{"formula": "monolayer of WS2", "case": "one impact of a neutral 5 eV Cl atom, incident along the normal, on a line that passes 0.49 Å from S at the top and 1.42 Å from W 1.6 Å below the top, slab at 0 K", "xc": "r2SCAN molecular dynamics", "remark": "not checked against measurements; one trajectory, not a mean", "E_kin(reflected Cl) [eV]": 1.33, "kinetic energy of reflected chlorine normalised to its impact energy (E/E0) [%]": 26.7, "exit angle of the scattered Cl from the surface normal [degrees]": 14, "θ_scat of reflected Cl (measured from the incident direction) [degrees]": 166}
{"formula": "fluorinated (-111)-oriented surface of monoclinic-phase HfO2 with fluorine at 18.3 atoms per square nanometre", "case": "one impact of a neutral 25 eV Cl atom, normal incidence, b(F) = 1.14 Å and b(Hf) = 1.30 Å, with F 1.0 Å above and Hf 0.5 Å below the top, Ts = 0 K", "xc": "r2SCAN molecular dynamics", "remark": "not checked against measurements; one trajectory, not a mean", "E_kin(reflected Cl) [eV]": 0.67, "kinetic energy of reflected chlorine normalised to its impact energy (E/E0) [%]": 2.7, "exit angle of the scattered Cl from the surface normal [degrees]": 41, "θ_scat of reflected Cl (measured from the incident direction) [degrees]": 139}